DFT results

Al$_4$Pt$_2$Ru (space group R$\bar{3}$m), point defect $\mathrm{Co_{Pt}}$, on 1 of 8 sublattice sites / r2SCAN+rVV10 (remark: doubtful) / ΔE$_{sub}$ 2.16 eV
Al$_4$Ga$_3$Ba$_2$Ge (space group P$\bar{4}$m2), neutral point defect $\mathrm{Ga_{Al}}$ (site 3 of 3), supercell of 40 atoms / r2SCAN+SOC / DOS within ~0.4 eV of E$_F$ 0.242 states/eV per atom
In$_3$YN$_4$ (space group Pm$\bar{3}$m), neutral point defect $\mathrm{Vac_{N}}$ (next to 6 In), supercell of 32 atoms / PBEsol / mean outward relaxation of the nearest neighbours around the defect 0.036 angstrom / displacement d$_{max}$ of the most displaced host atom 0.036 angstrom
Ga$_3$InN$_2$Sb$_2$ (space group R3m) / PET-MAD-S 1.6 (machine-learned potential) / Hill shear modulus 22.61 GPa / Hill-averaged Young's modulus 61.41 GPa / elastic tensor component C$_{11}$ 90.11 GPa / elastic tensor component C$_{12}$ 59.35 GPa / elastic tensor component C$_{13}$ 53.18 GPa / elastic tensor component C$_{33}$ 149.3 GPa
chromium gallium carbide (space group R$\bar{3}$m), (11$\bar{2}$0) facet, d$_{slab}$ = 4.3 Å / PBEsol / vacuum work function 4.23 eV
Al$_2$Pd$_5$Pu (space group C2/m), point defect $\mathrm{Sc_{Pu}}$, on 1 of 4 sublattice sites / r2SCAN (remark: doubtful: it includes the strain energy of another functional's geometry) / ΔE$_{sub}$ -0.53 eV
AuSrP (space group P$\bar{6}$m2), (11$\bar{2}$0) facet, d$_{slab}$ = 6.4 Å / r2SCAN+SOC (remark: doubtful: it includes the strain energy of another functional's geometry) / surface energy σ 0.92 J/m²
Al$_2$In$_2$AsSb$_3$ (space group Cm) / LDA / theoretical energy separation between the highest filled and lowest empty states 0.000 eV
Sr2Ni3 (space group P-3m1), (10-10) surface, 14.0 Å film / r2SCAN+rVV10 / DOS within ~0.2 eV of E$_F$ 1.021 states/eV per atom
RuFrF$_6$ (space group R$\bar{3}$m) / r2SCAN+D3(BJ) / largest local magnetic moment (spin contribution) 1.839 μ_B
Mn4FePtNi4, (110) film, about 9 Å thick (on the ordered crystal's own axes), with Pd for the outermost Mn / HSE06 (remark: doubtful) / spin polarisation in the vicinity of the Fermi level 15.46 %
BaSbAs (space group P2$_1$/m), (010) facet, d$_{slab}$ = 10.7 Å / r2SCAN+SOC (remark: doubtful: it includes the strain energy of another functional's geometry) / surface energy σ 0.52 J/m²
Cu2HgSiS4 (space group Pmn21), Nb substituting for Si, 1 in 4 / HSE06 (remark: doubtful) / theoretical largest gap near E$_F$ 0.930 eV
Ba2SrCaP2O (space group Immm) / r2SCAN / hole conductivity effective mass (directional harmonic mean) 0.329 m₀ / Hill shear modulus 33.29 GPa / Hill-averaged Young's modulus 82.29 GPa / alloy formation enthalpy from the I4/mmm parent compounds Ba$_2$Sr$_2$P$_2$O and Ba$_2$Ca$_2$P$_2$O 11.79 meV atom⁻¹ / Poisson's ratio from the Hill-averaged bulk and shear moduli 0.236 / longitudinal wave velocity of the polycrystalline aggregate 4.797 km s⁻¹
Ag4Al3 (space group R3), neutral Ag vacancy (site 2 of 2), 28-atom cell / r2SCAN / mean outward relaxation of the nearest neighbours around the defect -0.046 angstrom / displacement d$_{max}$ of the most displaced host atom 0.131 angstrom
CaP2N4 (space group Cc), Mo substituting for P (site 2 of 2), 1 in 8 / rev-vdW-DF2 (remark: doubtful: differences from other cells or methods may come from unequal k-meshes, smearings or other settings) / largest local magnetic moment (spin contribution) 0.659 μ_B
Mg6YTi (space group P4/mmm), neutral Ti vacancy, 32-atom cell, from the pure elements / SOGGA (remark: doubtful: it includes the strain energy of another functional's geometry) / defect formation enthalpy ΔH$_f$ 0.44 eV
Y$_3$PBi$_2$ (space group P$\bar{3}$m1), neutral point defect $\mathrm{P_{Bi}}$, supercell of 24 atoms / rMS-RPBEl / DOS within ~0.4 eV of E$_F$ 0.201 states/eV per atom
MgZn5S5Se (space group R3m), As substituting for S (site 4 of 5), 1 in 20 / HSE06 / theoretical largest gap near E$_F$ 1.940 eV / theoretical energy separation between the highest filled and lowest empty states 0.000 eV / total spin moment per cell 1 μ_B / largest local magnetic moment (spin contribution) 0.359 μ_B
Hf4SSeTe6 (space group Pm), neutral Hf vacancy (site 4 of 4), 24-atom cell, from the pure elements / r2SCAN+D3(BJ) / defect formation enthalpy ΔH$_f$ 3.90 eV
Zn7Al (space group Fm-3m), Si substituting for Al, 1 in 4 / LDA / DOS within ~0.4 eV of E$_F$ 0.298 states/eV per atom
W$_3$Nb$_{13}$ (space group Amm2), neutral point defect $\mathrm{Vac_{Nb}}$ (site 2 of 7), supercell of 32 atoms, under niobium-rich conditions / PET-OMat-S (machine-learned potential) / defect formation enthalpy ΔH$_f$ 3.01 eV
HfMnO4 (space group P2/c) / PBEsol (remark: not the ground state) / hole conductivity effective mass (directional harmonic mean) 1.988 m₀ / Hill shear modulus 100.2 GPa / Hill-averaged Young's modulus 258.7 GPa / largest local magnetic moment (spin contribution) 2.442 μ_B / Poisson's ratio from the Hill-averaged bulk and shear moduli 0.292 / longitudinal wave velocity of the polycrystalline aggregate 6.438 km s⁻¹
Pd$_3$Tl$_2$Se$_4$ (space group Fmmm), point defect $\mathrm{In_{Tl}}$, on 1 of 8 sublattice sites / optPBE-vdW / ΔE$_{sub}$ 0.28 eV